[r2SCAN meta-GGA] hexagonal tantalum diboride (TaB2) [P6/mmm], ruthenium at the tantalum position (Ru_Ta): Ru Bader charge = 0.00 e, local magnetic moment on Ru = 0 μB, relaxation volume = 1.7 Å3, shortest Ru-B interatomic distance = 2.15 Å
[r²SCAN on r²SCAN+rVV10 geometries] clean Ru(0001), surface Ru atom (bonded to 9 Ru, and to C and Mo of the adsorbate; level with the adsorbate-free surface's top heavy atom) beside intact adsorbed Mo(C6H6)2, surface coverage 0.99 nm⁻² (remark: partly dissociated, with a bond stretched by over 18%; at best metastable, as a reacted form is lower): initial-state Bader charge of Ru (no core hole) = 0.01 e, Bader atomic charge q(Ru) in the core-hole final state, hole charge counted = -0.26 e
[r²SCAN on r²SCAN+rVV10 geometries] bare RuAl (110) substrate, surface Ru atom (bonded to 6 Al and 4 Ru, and to 2 C of the adsorbate; 0.2 Å above the adsorbate-free surface's top heavy atom; one of 2 alike) beside intact adsorbed RuCp2, surface coverage 1.00 nm⁻² (remark: partly dissociated, with a bond stretched by over 18%; at best metastable, as a reacted form is lower): initial-state Bader charge of Ru (no core hole) = -1.20 e, Bader atomic charge q(Ru) in the core-hole final state, hole charge counted = -1.15 e